transition-state theory on optB88-vdW//r²SCAN+rVV10 gives the reaction Mo(PhEt)2 → Mo(PhEt)* + PhEt* (Mo(PhEt)2 = bis(ethylbenzene)molybdenum) at a full inhibitor layer of ethanol (bound by EtOH → C2H5O* + ½ H2; 6.7 per nm²), less one molecule per cell, on bare TiN(100) slab (1.78 nm² supercell, gas pressure 10 Pa) (remark: not checked against measurements; from a constrained structure, not a true saddle; with estimated vibrations) a log10 of the first-order rate constant for reaction of the adsorbed species, in s⁻¹, at 250 °C of -20.5.
LAK on r²SCAN geometries gives an O atom (bonded to 1 In, 1 Ga and 2 Zn; 3.06 Å from the defect) at an O vacancy (charge 0; the missing O was bonded to 2 In and 1 Ga; nearest metals In at 1.9 Å, In at 2.0 Å, Ga at 2.9 Å, Zn at 3.9 Å and Zn at 4.0 Å) in amorphous InGaZnO<sub>4</sub> with a low mass density of 5.53 g cm⁻³ (remark: such values missed their lab check; a learned potential made the glass) a ¹⁷O quadrupole coupling constant (C_Q) of 1.63 MHz.
optB88-vdW//rev-vdW-DF2 predicts that the reaction Ni(CO)4(g) → Ni(s) + 4 CO(g) (remark: this method missed its lab check, putting depositions too far uphill) has an electronic reaction energy ΔE<sub>r</sub> of 2.76 eV, a free energy of reaction, ΔG<sub>r</sub>, at 200 °C and a partial pressure of 1 bar for each gas of 0.60 eV, a free energy of reaction, ΔG<sub>r</sub>, at 300 °C and a partial pressure of 1 bar for each gas of 0.19 eV and a free energy of reaction, ΔG<sub>r</sub>, at 400 °C and a partial pressure of 1 bar for each gas of -0.21 eV.
PBE0-D3(BJ)//ωB97X-D3(BJ) predicts that the gas-phase dissociative ionization e⁻ + SnH(OMe) → Sn(OMe)⁺ + H + 2 e⁻ (remark: not checked against measurements) has a thermochemical threshold at 0 K of 9.03 eV.
r²SCAN+rVV10//rev-vdW-DF2 gives the reaction cyclo[CCHCHCHCHCH]* → cyclo[CCCHCHCHCH]* + H* on Mo/Si-terminated tetragonal MoSi2(110) (remark: not checked against measurements) a ΔE<sub>rxn</sub> (species adsorbed separately) of -0.21 eV.
r2SCAN gives cubic intermetallic Hg<sub>3</sub>Tl (space group Pm-3m) (cell and coordinates from the r²SCAN meta-GGA) a mean Fermi velocity v<sub>F</sub> of 13.0 ×10⁵ m/s.
vdW-DF2 gives Ta(NMe2)5 adsorbed on Ru(0001), with a quarter layer of O in hcp hollows (2×2) (not dissociated, surface concentration 0.99E14 cm-2) (remark: not checked against measurements) an adsorption energy E<sub>ads</sub> (negative = exothermic) of -1.32 eV.
r2SCAN predicts that a Ge3≡Ge• dangling bond near the GeO<sub>2</sub>/Ge(001) interface (0.9 Å into the Ge from interface 1, total charge 0, reaction: Ge-H + H2O → Ge-OH + H2) (remark: one path at one site in one model; the products have a lower arrangement; not checked against measurements) has an E<sub>a</sub>,rev of 0.74 eV and an E<sub>FS</sub> − E<sub>IS</sub> of 1.02 eV.
r²SCAN+rVV10 + harmonic transition-state theory on rescaled rev-vdW-DF2 geometries and vibrations gives outward B diffusion at Mo(110) (1.8 B atoms/nm², from the lowest-energy site at a depth of 2.15–4.3 Å to the lowest-energy site within 2.15 Å below the surface) (remark: not checked against measurements) a log₁₀ rate constant (s⁻¹) at 200 °C of 2.6, a log₁₀ rate constant (s⁻¹) at 300 °C of 4.5 and a log₁₀ rate constant (s⁻¹) at 400 °C of 5.9.
ωB97X-D3(BJ) predicts that gaseous YCl3(AsH3)⁻ (doublet, anion of: (arsine)trichloroyttrium) has a largest angle subtended at Y by two Cl atoms of 118 °.
harmonic transition-state theory on r²SCAN+rVV10//rev-vdW-DF2 predicts that the reaction Al(C2H5)(Cp)* → Al(Cp)* + C2H5* on Al-terminated Al3Ta(110) (remark: the same calculation in rev-vdW-DF2 missed its lab check on barriers; no saddle was found on the path) has a log10 of the forward rate constant in s⁻¹ at 200 °C of 10.6, a log10 of the forward rate constant in s⁻¹ at 300 °C of 11.0, a log10 of the forward rate constant in s⁻¹ at 400 °C of 11.4 and a lg(k<sub>rev</sub>/s⁻¹) at 300 °C, site-normalised, unit coverages of 13.0.
HSE06 gives Sc<sub>In</sub> in cubic In<sub>2</sub>O<sub>3</sub> (charge +1, spin 1/2, on the In site with 6 O at a mean 2.19 Å, about C1 symmetry, nucleus: Sc with 6 O at 2.06 to 2.21 Å, part of the defect, 2.19 Å from the atom with the most spin) (remark: transition-metal guests' couplings missed their lab check) an isotropic component of the ⁴⁵Sc hyperfine interaction of -16.8 MHz and an anisotropic hyperfine constant b of ⁴⁵Sc (A∥ = a + 2b) of -0.51 MHz.
r2SCAN predicts that cubic indium phosphide (InP) (space group F-43m) ((100) equi-biaxial tensile straining with free Poisson relaxation perpendicular to the plane) (remark: not checked against measurements) has a theoretical strength σ<sub>th</sub> under biaxial loading (first maximum of true stress vs. strain) of 11.3 GPa, a nominal equibiaxial strain at the stress maximum of 22 % and an ideal strength normalized by the biaxial modulus of 0.121.
transition-state theory on HSE06-D3(BJ)//r²SCAN+rVV10 predicts that MoCl5 adsorbed on a full inhibitor layer of butanoic acid (bound by nPrCOOH + OH* → C4H7O2* + H2O; 4.5 per nm²) on non-crystalline Al<sub>2</sub>O<sub>3</sub> with 7.2 surface OH groups per square nanometer (1.11 nm² supercell, gas pressure 10 Pa) (remark: not checked against measurements; one patch of a glass that a learned potential made; the slab has a lower form; with estimated vibrations) has a log10 θ<sub>eq</sub> of the intact molecule at 400 °C, neglecting reactions of -9.2.
PBEsol gives a 5-atom Ti cluster on monolayer h-BN (unreacted with the surface) (remark: the same calculation in r2SCAN+rVV10 missed its lab check) an energy of the heaped or upright form less the flat-lying form of 0.10 eV.
scalar-relativistic LDA predicts that an isolated Pb⁰–Bi⁰ atom pair (lowest electronic state found, relative to the separated-atom limit) (remark: not checked against measurements; lacks spin-orbit coupling, which matters here) has an interaction potential at an internuclear distance of 1.2 Å of 183.3 eV, an interaction potential at an internuclear distance of 1.3 Å of 118.4 eV, an interaction potential at an internuclear distance of 1.4 Å of 76.72 eV, an interaction potential at an internuclear distance of 1.5 Å of 49.62 eV, an interaction potential at an internuclear distance of 1.6 Å of 31.79 eV and an interaction potential at an internuclear distance of 1.8 Å of 11.96 eV.
ωB97M-V//ωB97X-D3(BJ) gives the gas-phase dissociation MgHEt⁻ → MgH + C2H5⁻ (remark: not checked against measurements; the ion is at best metastable) a D(0 K) of 2.71 eV.
ωB97M-V//ωB97X-D3(BJ) gives the gas-phase dissociation IrCp(CO)(CNMe)⁺ → Ir(CO)(CNMe) + Cp⁺ (CNMe: methyl isocyanide) (remark: not checked against measurements) a D(0 K) of 5.62 eV.
rev-vdW-DF2 gives the dissociation of adsorbed RuF4 into adsorbed RuF3 and adsorbed F on the Ru/Si-terminated (110) surface of CsCl-type RuSi (remark: this method puts whole depositions too far uphill) a ΔE<sub>rxn</sub> (species adsorbed separately) of -0.65 eV.
HSE06 (relaxed in HSE06) predicts that oxygen vacancy in amorphous gallium–zinc oxide (Ga:Zn atomic ratio 1:5) (mean across sites) (remark: a learned potential made the glass; probably too shallow; leaves out levels buried in the valence band, so may be too shallow) has an E<sub>d</sub> − E<sub>C</sub> (filled KS defect level), q = 0 of -1.60 eV.
HISS gives an As dangling bond (backed by one Al, one Ga and one In) with added Cl near the interface of Al2O3 on As-terminated In0.5Ga0.5As(001) (0.8 Å into the In0.5Ga0.5As from interface 2, the lower As-terminated (001) face of In0.5Ga0.5As against Al2O3) (remark: one site in one model; shallow levels aren't counted; a lower structure may be missing; the passivant doesn't stay bonded at the defect; includes a wider rearrangement of the stack; the defect moves or rebonds away from this site) a stable charge state at the VBM of In<sub>0.5</sub>Ga<sub>0.5</sub>As of -1 e and a stable charge state for the Fermi level at the In<sub>0.5</sub>Ga<sub>0.5</sub>As conduction band minimum of -2 e.
RPBE gives Ru<sub>Ti</sub> in C54 TiSi<sub>2</sub> (remark: not checked against measurements) a lowest eigenvalue of the elastic dipole tensor (positive for lattice expansion) of -5.8 eV, a second-largest principal component of the elastic dipole tensor (positive if the defect expands the lattice) of -5.0 eV and a largest principal value of the elastic dipole tensor (positive for lattice expansion) of -3.8 eV.
PW6B95-D3(BJ)//ωB97X-D3(BJ) predicts that the bimolecular gas-phase insertion step SiF<sub>2</sub> + SiH<sub>2</sub>Cl<sub>2</sub> → SiH<sub>2</sub>ClSiClF<sub>2</sub> (remark: the same calculation in ωB97M-V missed its lab check on activation energies) has a H(TS) − H(separated reactants) at 298 K on the singlet (S = 0) surface of 46.0 kJ mol⁻¹.
ωB97X-D3(BJ) predicts that gaseous CoCp(CO)(NH3)⁺ (doublet, cation of: ammine(carbonyl)(cyclopentadienyl)cobalt) has a Hirshfeld charge q(Co) of 0.19 e, a total Hirshfeld charge of the cyclopentadienyl group of 0.30 e, a Hirshfeld (stockholder) charge of bound CO of 0.15 e, a stockholder (Hirshfeld) charge on the ammine group of 0.36 e, a Co Hirshfeld spin population of 0.97 and a Hirshfeld spin population of the cyclopentadienyl (Cp) group of 0.02.